SiN2 in Pa-3, (001) surface, 8.9 Å film | r2SCAN | spectral absorptance of the suspended film at a wavelength of 589 nm: 0.000 % | spectral absorptance of the suspended film at a wavelength of 193 nm: 8.709 %
PtS2 in P63mc, 2D slab, N = 2 layers | rev-vdW-DF2 | spectral absorptance of the suspended film at a wavelength of 589 nm: 23.77 % | spectral absorptance of the suspended film at a wavelength of 193 nm: 22.31 %